First-principles data

compound	space group	system	theory	longest As–X distance (X = first-shell neighbor) [Å]	mean ε_trans [%]
Cs₄AuCuAs₂	C2/m	-0.75% uniaxial strain along [100]	r²SCAN	2.504	0.330